{"compound": "Li5Fe2Ni5O12", "space_group": "C2", "method": "r²SCAN", "net magnetic moment μ [μB/atom]": 0.71}
{"compound": "Hf2S6Ti", "space_group": "P-3m1", "method": "GGA-PBE", "average electron effective mass [m_0]": 0.82}